{"formula": "Si-doped Σ7 (321)[-111] symmetric tilt grain boundary in bcc Mo", "case": "most compressed Mo substitutional site, solute coverage 1/0.93 nm⁻²", "xc": "r²SCAN", "remark": "this method missed its lab check", "E_seg relative to a substitutional site in bulk Mo (negative if bound) [eV]": -1.01}
{"formula": "hexagonal La2O3", "case": "point defect C(O), site 1a (6 La, 6 O neighbours, ⟨d⟩ = 2.94 Å), growth regime that favours it most, Δμ(C) = -0.39 eV, Δμ(O) = -6 eV", "xc": "r2SCAN with HSE06 band edges", "remark": "an unsure finite-size correction; not checked against measurements", "defect formation energy at the valence band maximum (q = +6) [eV]": -11.87, "defect formation energy at the valence band maximum (q = +5) [eV]": -9.43}
{"formula": "the gas-phase reaction MnCp(C2H4)(CO)2 → MnCp(CO)2 + C2H4", "xc": "a collision-limit estimate on CCSD(T)//PBE0-D3(BJ)", "remark": "not checked against measurements; a ground state's spin is unsure", "log10(k∞,max/s⁻¹) at 200 °C": 2.7, "log10(k∞,max/s⁻¹) at 300 °C": 5.7, "log10(k∞,max/s⁻¹) at 400 °C": 7.8}
{"formula": "(Mg, Ti)-codoped w-GaN with Mg on 8.33% and Ti on 8.33% of cation sites", "case": "(0001) thin film under -2% biaxial strain, one quasirandom Ga40Mg4Ti4N48 supercell", "xc": "r2SCAN+rVV10", "(Z*11 + Z*22)/2 of N, mean, with axis 3 along c [e]": -2.65, "mean Z*33 of N (3 ∥ c) [e]": -2.83}